A-Gd₂O₃; GGA-PBEsol; magnetization M 2.80 μB per atom
VMoCo3Ni (C2); WC; calculated bandgap 0.00 eV
PtVTi₂ (Fm3̄m); GGA-PBE; density of states within about 0.4 eV of the Fermi energy 0.909 states/eV per atom; spin polarisation near the Fermi level -38.08 %; largest on-site spin moment 0.858 μ_B
Ge₂SiN₄ (010) (P2₁/m), 4.5 Å film; HSE06@PBE; CBM depth below vacuum 5.18 eV
Al₂Ga₂Sb₃Bi (Pmm2); GGA-PBEsol; S-wave velocity of the polycrystalline material 2.209 km s⁻¹; Debye temperature derived from elastic moduli 236.6 K
LiInO (P4/mmm), neutral antisite In on the Li sublattice (InLi), 24-atom cell; revTPSS; density of states within about 0.4 eV of the Fermi energy 0.149 states/eV per atom
zinc-blende AlP (F-43m), (110) surface, 5.8 Å film; GGA-PBE; ionization potential 5.58 eV
WSSe (P-3m1); PBE+D3(BJ); volume 18.6 Å³ per atom